Simulation summary

Crystal; System; Method; Remark; Thermochemical onset at 0 K [eV]
dissociative electron attachment to gas-phase Ru(CO)(PF3) producing Ru(CO)⁻ and PF3; -; PBE0-D3(BJ)//ωB97X-D3(BJ); "not checked against measurements; a ground state's spin is unsure"; 0.64
electron-impact fragmentation of ScCl3(PH3) gas into the cation ScCl2(PH3)⁺ and the atomic anion Cl⁻; -; B2GP-PLYP-D3(BJ)//ωB97X-D3(BJ); not checked against measurements; 8.06
the gas-phase dissociative ionization e⁻ + Sb(vinyl)3 → Sb(vinyl)2 + C2H3⁺ + 2 e⁻; -; B2GP-PLYP-D3(BJ)//ωB97X-D3(BJ); not checked against measurements; 11.31
the gas-phase dissociative ionization e⁻ + W(C2H4)(CO)4 → W(C2H4)(CO)3⁺ + CO + 2 e⁻; -; ωB97M-V//ωB97X-D3(BJ); "not checked against measurements; far from the other functionals"; 9.21
gas-phase ion-pair formation e⁻ + TiCpH → TiH⁺ + Cp⁻ + e⁻; -; PBE0-D3(BJ)//ωB97X-D3(BJ); not checked against measurements; 9.23
the gas-phase dissociative electron attachment e⁻ + Ru(allyl)Br(CO)2 → RuBr(CO)2 + allyl⁻; -; PBE0-D3(BJ)//ωB97X-D3(BJ); not checked against measurements; 1.83
gas-phase dissociative electron attachment e⁻ + Se(vinyl)Cl → SeCl + C2H3⁻; -; B2GP-PLYP-D3(BJ)//ωB97X-D3(BJ); not checked against measurements; 2.43
gas-phase dissociative ionization e⁻ + n-C3F7 → CF3CF2CF⁺ (rearranged) + F + 2 e⁻; parent molecule: heptafluoropropyl radical; B2GP-PLYP-D3(BJ)//ωB97X-D3(BJ); not checked against measurements; 13.87